Within DD-PBE0 on HSE06 geometries, a vacancy–Si defect pair (V_N–Si_Al) in wurtzite AlN (charge -1, spin 1/2, about Cs symmetry, nucleus: N with 4 Al at 1.86 to 1.93 Å, 3.52 Å from the atom with the most spin, mean of 2 alike) is found to have an a_iso(¹⁴N) of 26.2 MHz, an axial part b of the ¹⁴N hyperfine interaction (A∥ = a_iso + 2b) of 2.36 MHz, a quadrupolar coupling constant CQ for nitrogen-14 of -0.23 MHz and an integrated spin magnetization in the atom's Voronoi volume of 0.056 electrons.
Within r2SCAN on HSE06 geometries, Fe at the B position (Fe_B) in c-BN (charge -1, spin 2, about D2d symmetry, nucleus: N with 4 B at 1.54 to 1.57 Å, 3.99 Å from the atom with the most spin, mean of 8 alike) (remark: in a test radical the isotropic part was over 25% off the all-electron value) is found to have an a_iso(¹⁴N) of 1.04 MHz and an axial part b of the ¹⁴N hyperfine interaction (A∥ = a_iso + 2b) of 0.18 MHz.
Within DD-PBE0 on HSE06 geometries, a Si–Si defect pair (Si_N–Si_N) in beta-Si3N4 (charge +1, spin 1/2, on the N site with 3 Si at a mean 1.73 Å and the N site with 3 Si at a mean 1.73 Å, about C3 symmetry, nucleus: N with 3 Si at 1.78 Å, 2.94 Å from the atom with the most spin) (remark: this charge is never the stable one) is found to have an a_iso(¹⁴N) of 6.64 MHz, an axial part b of the ¹⁴N hyperfine interaction (A∥ = a_iso + 2b) of 2.92 MHz, a quadrupolar coupling constant CQ for nitrogen-14 of -1.54 MHz and an integrated spin magnetization in the atom's Voronoi volume of 0.055 electrons.
A F–As defect pair (F_N–As_N) in α-GaN (charge +1, spin 1/2, about C1 symmetry, nucleus: N with 4 Ga at 1.92 to 1.96 Å, 3.37 Å from the atom with the most spin, mean of 2 alike) was studied in r2SCAN on HSE06 geometries (remark: this charge is never the stable one; in a test radical the isotropic part was over 25% off the all-electron value), where its a_iso(¹⁴N) equals 21.3 MHz and its axial part b of the ¹⁴N hyperfine interaction (A∥ = a_iso + 2b) equals 3.21 MHz.
Within r2SCAN on HSE06 geometries, a F–F defect pair (F_O–F_O) in sinoite (Si2N2O) (charge -1, spin 1/2, about Cs symmetry, nucleus: N with 3 Si at 1.71 to 1.80 Å, 1.8 Å from the atom with the most spin, mean of 2 alike) (remark: this charge is never the stable one; in a test radical the isotropic part was over 25% off the all-electron value) is found to have an a_iso(¹⁴N) of 21.0 MHz and an axial part b of the ¹⁴N hyperfine interaction (A∥ = a_iso + 2b) of 2.24 MHz.